Calculated properties

* initially clean β-Si₃N₄(101̄0) surface with 2 N replaced by 3 O at each of 4.5 sites per nm², reaction 2 N(surface) + 3/2 O2(g) → 3 O(surface) + N2(g), 1.32 nm² cell: RPBE//r2SCAN+rVV10 (remark: not checked against measurements; a rebuilt layer, which a real surface needn't reach; the slab may be too thin) mean energy change of the reaction on going from zero to this coverage -11.36 eV
* Zr segregant at the N-terminated Cu(111)/TiN(111) coincidence interface, one solute atom per 0.66 nm², matched at 4:3 surface cells, rotated by 30°, TiN strained by -2.4% and -2.4%: GGA-PBEsol (remark: the same calculation in r2SCAN missed its lab check; an idealized interface, with no sites tried inside the TiN; the two sides sheared, so it depends on the coverage) free-surface minus interface segregation energy per solute atom (Rice-Wang, negative = embrittling), with the solute on the Cu fracture surface 2.45 eV
* formation of cyclo[C(C)CCHCHCH]* and H* from cyclo[C(C)CHCHCHCH]* on the Rh(211) facet: r2SCAN+rVV10//rev-vdW-DF2 (remark: the same calculation in rev-vdW-DF2 missed its lab check; the slab's lower magnetic state isn't used) activation energy from the adsorbed reactant 0.72 eV
* bare W(110) vs. methylated a-SiO₂ as a SiOCH model (2.8 nm⁻² Si-CH₃, 1.4 nm⁻² OH), initial uptake of bis(ethylcyclopentadienyl)ruthenium after the inhibitor acetylacetone (enol) (100 Pa; a full layer wherever it stays), precursor at 10 Pa: transition-state theory on rev-vdW-DF2//r2SCAN+rVV10 (no better than guessing on published processes) (remark: this method missed its lab check on sticking probabilities; first steps on ideal surfaces, not a film's selectivity; one patch of a glass that a learned potential made; the limits are for a further step that takes 1 s or no time; the slab may have a lower form; this approach missed its lab check on selectivity; uptake on SiOCH may be too high; uptake on W(110) may be too high) lower bound on the uptake rate on W(110) relative to that on SiOCH at 150 °C, as log10 0.2, maximum log10 ratio of uptake rates, W(110) over SiOCH, at 150 °C (upper bound) 3.2
* amorphous Al₂O₃ with 7.2×10¹⁴ OH/cm², reaction O-H* + MoO2Br2 → O-MoOBr2(OH)*, 1.11 nm² cell: ωB97M-V//r2SCAN+rVV10 (remark: r2SCAN+rVV10 missed its lab check on barriers; includes a surface proton's move; one patch of a glass that a learned potential made; the slab has a lower form) activation barrier from the adsorbed state 1.20 eV
* a-ZrO₂/a-SiO₂ stack, O atom (bonded to 2 Si at 1.57 Å with an angle of 173°; 6.1 Å into the amorphous SiO2 from the interface) in a stack: PBEsol ΔSCF on HSE06 geometries (remark: atoms' shifts narrowly missed their lab check; one small model of the interface; includes this model's interface dipole) ΔEB(O 1s) referenced to the average line position inside the a-ZrO₂ layer 1.74 eV, O 1s binding energy shift without final-state screening, measured from the average line inside the amorphous ZrO₂ -0.27 eV, core-hole screening contribution to the O 1s shift with respect to the average line in the interior of the amorphous ZrO₂ 2.01 eV
* decomposition of surface-bound CH₃C(N)NH₂ to surface-bound CH₃C(N)NH and hydrogen adatom on Co(0001): harmonic transition-state theory on rev-vdW-DF2 (remark: this method missed its lab check on barriers) log10 of the rate constant of the forward reaction in s⁻¹ at 200 °C 3.6, log10 of the rate constant of the forward reaction in s⁻¹ at 300 °C 5.2, log10 of the rate constant of the forward reaction in s⁻¹ at 400 °C 6.2, common logarithm of the rate constant of the back reaction in s⁻¹ per site, at 300 °C and unit coverages 4.3
* fcc Al Σ3(112)[11̄0] symmetrical tilt grain boundary with Si solute, one solute atom per 0.78 nm²: RPBE (remark: the same calculation in r2SCAN missed its lab check) segregation energy at the most stable site, relative to a substitutional site in bulk Al (negative = favorable segregation) -0.17 eV